First-principles data

crystal & symmetry & functional & result \\
\hline
F6PdY & #2 & r2SCAN & electron mass (at 5° from c) 7.0 m_e; electron mass (at 5° from b) 11 m_e \\
LaNOSr & #57 & r2SCAN & electron mass (along c) 0.51 m_e; electron mass (along b) 0.55 m_e; electron mass (along a) 1.1 m_e \\